{"compound": "Sb2SeTe2", "system": "sheet, +3% biaxial strain in its plane", "method": "LAK", "remark": "doubtful", "electron affinity (EA) [eV]": 4.29}
{"compound": "YSc4N5", "space_group": "C2/m", "system": "-2% biaxial strain in the (001) plane", "method": "PBE0", "calculated Eg (direct) [eV]": 2.394}